{"formula": "HfZrO4", "sg": "Pc", "case": "F on O's site next to Sr on Hf's site, polar orthorhombic phase, Hf and Zr in alternate (001) planes, charge -1, on the O site with 2 Hf at 2.04 to 2.13 Å and 1 Zr at 2.17 Å, atom: Zr with 6 O at 2.03 to 2.32 Å and 1 F at 2.15 Å, 2.1 Å from the defect", "xc": "r2SCAN", "ground-state partial charge on zirconium from Bader analysis [e]": 2.67, "Bader charge difference Δq of Zr (defective minus pristine crystal) [e]": 0.00}
{"formula": "pristine monoclinic ZrO2(-111)", "case": "surface Zr atom (bonded to 6 O and H, and to C of the adsorbate; 1.5 Å below the adsorbate-free surface's top heavy atom) beside intact adsorbed Zr(NEtMe)4, at a coverage of 0.75/nm²", "xc": "r²SCAN on r²SCAN+rVV10 geometries", "remark": "less sure, as electrons probably drifted into a level that the hole pulls down", "final-state Bader charge of Zr, including the core-hole charge [e]": 2.63}
{"formula": "m-HfO2", "case": "defect pair of a missing O atom and a Zr atom occupying a Hf lattice site, charge -2, on the O site with 4 Hf at 2.14 to 2.25 Å, atom: Zr with 6 O at 2.11 to 2.30 Å, part of the defect", "xc": "r2SCAN", "remark": "the ground state's spin is unsure; the vacancy's electrons may be shared out unevenly", "ground-state partial charge on zirconium from Bader analysis [e]": 1.78}